Simulation summary

r2SCAN+U run on MgTaV2O6 (P1) finished: shear modulus = 92 GPa, Young's modulus = 238 GPa
r²SCAN run on yttrium tungsten oxide (Y2W3O12) (P21/c) finished: shear modulus = 33 GPa, Young's modulus = 85 GPa